Calculated properties

| Compound | Symmetry | Theory | Magnetic moment per atom [Bohr magnetons per atom] |
|---|---|---|---|
| MgZnO₂ | P4/mmm | r2SCAN | 0.00 |